## ScVTe2O8 [P21/c]
r2SCAN+rVV10 results
mh* (9° from a*): 5.8 m_e
hole effective mass along b: 8.8 m_e
valence-band hole effective mass at an angle of 9° to c: 11 m_e

## Sr2AlTiS5 (strontium aluminum titanium sulfide) [Cmc2_1]
DFT-r2SCAN results
highest spin moment in any atom-centred sphere: 0.79 μ_B
splitting between spin-up and spin-down bands averaged over the top 1 eV of filled states: 0.001 eV
mean spin-splitting energy over the first 1 eV of the unoccupied bands: 0.001 eV
relative energy of the lowest-lying non-altermagnetic spin structure (lowest altermagnet taken as zero): 0.0 meV per magnetic atom

## Mg3Cu2Ga9 intermetallic [Immm]
DFT-r2SCAN results
formation energy: -0.10 eV atom⁻¹

## ScZrCoZn [F-43m]
DFT-r2SCAN results
CIE L*: 74
CIE a*: 3
color parameter b*: 7
CIELAB chroma C*: 7

## SrAg2SnSe2S2 [C2]
r2SCAN+rVV10 results
energy above hull (E_hull): 25 meV per atom
cohesive energy: 3.75 eV atom⁻¹
ρ_calc: 5.36 g/cm^3
heat of formation with spin-orbit effects included: -0.833 eV atom⁻¹

## La3Y13O24 [P1]
DFT-r2SCAN results
theoretical band gap: 4.32 eV

## Cs2BaAs2O6 [C2/m]
DFT-r2SCAN results
minimum As–O interatomic distance: 1.69 angstrom
minimum Ba–O interatomic distance: 2.65 angstrom
minimum Cs–O interatomic distance: 3.19 angstrom

## Zr6SnSb2 (zirconium tin antimonide) [P-62m]
DFT-r2SCAN results
EFG tensor eigenvalue Vzz for Sn: -10.3 ×10²¹ V/m²
ηQ(Sn): 0.00
EFG tensor eigenvalue Vzz for Sb: 5.32 ×10²¹ V/m²
ηQ(Sb): 0.00
Sb quadrupolar coupling constant CQ (absolute value): 69.9 MHz
highest-frequency Sb NQR line: 21.0 MHz

## BaLaAuSeS2 [Cmcm]
r2SCAN+rVV10 results
Au 5d-band center vs. VBM (occupied states): -3.59 eV
Se 4p electron count per atom (filled states): 4.9
Se 4p-band center vs. VBM (occupied states): -2.44 eV
S 3p electron count per atom (filled states): 4.9
S 3p-band center vs. VBM (occupied states): -2.16 eV

## TiNi9Zn2 [P4/mmm]
DFT-r2SCAN results
Zn quadrupolar coupling constant CQ (absolute value): 0.568 MHz
highest-frequency Zn NQR line: 0.170 MHz

## La8SbAs3Te4 [R-3m]
r2SCAN+rVV10 results
density of states at the Fermi level: 0.42 per eV per atom

## VWB2 (vanadium tungsten boride) [Amm2]
DFT-r2SCAN results
imaginary part of the interband dielectric function at 3 eV: 13
imaginary part of the interband dielectric function at 5 eV: 12

## Ba2Ir2In3Sn intermetallic [Cm]
DFT-r2SCAN results
CIE L*: 74
CIE a*: 3
color parameter b*: 3
CIELAB chroma C*: 5

## La2TiPt4Sn3 [P-4m2]
DFT-r2SCAN results
Pt 5d electron count per atom (filled states): 9.0
Pt 5d-band center vs. EF (occupied states): -3.62 eV
Sn 5s electron count per atom (filled states): 1.4
Sn 5s-band center vs. EF (occupied states): -8.10 eV
Sn 5p electron count per atom (filled states): 2.8
Sn 5p-band center vs. EF (occupied states): -3.34 eV

## Ba2Au4SnGe3 (barium gold tin germanide) [P-4m2]
DFT-r2SCAN results
formation energy: -0.55 eV atom⁻¹

## Cu2AuAl2 intermetallic [C2/m]
DFT-r2SCAN results
imaginary part of the interband dielectric function at 0.5 eV: 23
imaginary part of the interband dielectric function at 0.75 eV: 43
imaginary part of the interband dielectric function at 1 eV: 64
imaginary part of the interband dielectric function at 1.25 eV: 40
imaginary part of the interband dielectric function at 1.5 eV: 30
imaginary part of the interband dielectric function at 2 eV: 19